First-principles data

Calculations on the (110) facet of CsCl-type ScRu (d_slab = 4.5 Å) with GGA-PBE yield an average DOS within approximately ±0.2 eV of the Fermi level of 1.647 states/eV per atom.
Calculations on the (10-10) surface of CrGeTe2 (space group P-3m1) (10.8 Å film) with GGA-PBE yield an average DOS within approximately ±0.2 eV of the Fermi level of 0.349 states/eV per atom, a spin polarization near the Fermi level of 92.11 % and a largest on-site spin moment of 3.654 μ_B.
Calculations on the (110) surface of AgPdAl2 (space group Fm-3m) (4.4 Å film) with GGA-PBE (remark: doubtful) yield an average DOS within approximately ±0.2 eV of the Fermi level of 0.286 states/eV per atom.
Calculations on the (100) surface of Fe6AlAsN2 (space group I-42m) (5.2 Å film) with GGA-PBEsol yield an average DOS within approximately ±0.2 eV of the Fermi level of 0.995 states/eV per atom, a spin polarization near the Fermi level of -57.75 % and a largest on-site spin moment of 2.136 μ_B.
Calculations on the (110) facet of tetragonal Fe2CoPd (space group P4/mmm, No. 123) (d_slab = 3.8 Å) with LDA yield an average DOS within approximately ±0.2 eV of the Fermi level of 0.836 states/eV per atom, a spin polarization near the Fermi level of -58.74 % and a largest on-site spin moment of 2.812 μ_B.
With r²SCAN+rVV10, we obtain for the (100) facet of orthorhombic Ti2CSi (space group Pmn2_1, No. 31) (d_slab = 7.5 Å) an average DOS within approximately ±0.2 eV of the Fermi level of 0.435 states/eV per atom.
With revPBE, we obtain for the (10-11) facet of trigonal AuAg2 (space group P-3m1, No. 164) (d_slab = 12.0 Å) an average DOS within approximately ±0.2 eV of the Fermi level of 0.302 states/eV per atom.
With rSCAN, we obtain for a sheet of As (space group Cmce) (3 layers) an average DOS within approximately ±0.2 eV of the Fermi level of 0.052 states/eV per atom.
With revPBE, we obtain for a (010) film of WZrSi2 (about 10 Å thick (on the ordered crystal's own axes)) an average DOS within approximately ±0.2 eV of the Fermi level of 0.674 states/eV per atom.
With GGA-PBE, we obtain for the (100) facet of orthorhombic Ni2GeSi (space group Pmn2_1, No. 31) (d_slab = 6.7 Å) an average DOS within approximately ±0.2 eV of the Fermi level of 0.428 states/eV per atom.
With GGA-PBEsol, we obtain for the (001) surface of Ti2Pd3 (space group Cmcm) (4.6 Å film) an average DOS within approximately ±0.2 eV of the Fermi level of 0.975 states/eV per atom.
With r²SCAN, we obtain for the (110) facet of cubic Ta (tantalum) (space group Im-3m, No. 229) (d_slab = 4.6 Å) an average DOS within approximately ±0.2 eV of the Fermi level of 1.423 states/eV per atom.
Calculations on the (010) facet of orthorhombic WIrO4 (space group Cmmm, No. 65) (d_slab = 13.4 Å) with GGA-PBEsol yield an average DOS within approximately ±0.2 eV of the Fermi level of 0.354 states/eV per atom.
Calculations on the (11-20) facet of trigonal CoAgAs2 (space group P-3m1, No. 164) (d_slab = 7.6 Å) with GGA-PBE yield an average DOS within approximately ±0.2 eV of the Fermi level of 0.769 states/eV per atom.
Calculations on the (110) surface of Co2FeAl (space group Fm-3m) (8.0 Å film) with GGA-PBEsol yield an average DOS within approximately ±0.2 eV of the Fermi level of 0.698 states/eV per atom, a spin polarization near the Fermi level of -25.24 % and a largest on-site spin moment of 2.698 μ_B.
With GGA-PBEsol, we obtain for the (010) facet of monoclinic PdNiGe2 (space group P2_1/m, No. 11) (d_slab = 7.0 Å) an average DOS within approximately ±0.2 eV of the Fermi level of 0.476 states/eV per atom.
With LDA, we obtain for a 2D form of tetragonal Fe2AsCl (space group P4mm, No. 99) (3 monolayers) an average DOS within approximately ±0.2 eV of the Fermi level of 0.554 states/eV per atom, a spin polarization near the Fermi level of 14.89 % and a largest on-site spin moment of 2.281 μ_B.
With LDA, we obtain for the (001) facet of orthorhombic MnP (manganese phosphide) (space group Pnma, No. 62) (d_slab = 5.8 Å) an average DOS within approximately ±0.2 eV of the Fermi level of 0.789 states/eV per atom, a spin polarization near the Fermi level of -28.04 % and a largest on-site spin moment of 2.380 μ_B.
Calculations on the (110) surface of fluorite-type CoSi2 (space group Fm-3m) (3.8 Å film) with PW91 yield an average DOS within approximately ±0.2 eV of the Fermi level of 0.614 states/eV per atom.
Calculations on the (100) surface of TaNbAsP (space group Imm2) (8.4 Å film) with GGA-PBEsol yield an average DOS within approximately ±0.2 eV of the Fermi level of 0.615 states/eV per atom.
With GGA-PBE, we obtain for the (010) facet of orthorhombic WSiGe (space group Cmmm, No. 65) (d_slab = 11.9 Å) an average DOS within approximately ±0.2 eV of the Fermi level of 0.433 states/eV per atom.
Calculations on the (010) surface of Pt2GeSi (space group P21/m) (7.4 Å film) with GGA-PBEsol yield an average DOS within approximately ±0.2 eV of the Fermi level of 0.410 states/eV per atom.
With LDA, we obtain for the (110) surface of Mo (space group Im-3m) (11.1 Å film) an average DOS within approximately ±0.2 eV of the Fermi level of 0.818 states/eV per atom.
Calculations on the (10-10) facet of L1₁-ordered PtCu (d_slab = 4.7 Å) with GGA-PBE yield an average DOS within approximately ±0.2 eV of the Fermi level of 0.898 states/eV per atom.